When TiAu2 (I4/mmm) is measured, a = 3.419, c = 8.514 Å (C11b). TiAu<sub>2</sub> [I4/mmm] was studied in SCAN, where its lattice constant a equals 3.417 angstrom and its c-axis lattice parameter equals 8.437 angstrom.